Within harmonic transition-state theory on optB88-vdW//rev-vdW-DF2, NH* dissociation to H* and N* on the Al-terminated θ-CuAl2(001) surface (remark: the same calculation in rev-vdW-DF2 missed its lab check on barriers) is found to have a log₁₀ of the forward rate constant k_f (s⁻¹) at 200 °C of -3.6, a log₁₀ of the forward rate constant k_f (s⁻¹) at 300 °C of -0.7, a log₁₀ of the forward rate constant k_f (s⁻¹) at 400 °C of 1.4 and a base-10 logarithm of the per-site reverse rate constant in s⁻¹ at 300 °C and unit coverages of 2.2.